First-principles data

MgZnO₂ [P3m1] (-1.6% uniaxial strain along [0001]) was studied in GW (G0W0 from PBE), where its calculated E_gap equals 3.45 eV. Measurements on Mg0.5Zn0.5O (alloy) find a band gap of 4.5 eV (film, metastable solid solution). ScSb₃Se₃Te₃ [Cm] was studied in HSE06, where its calculated E_gap equals 1.06 eV.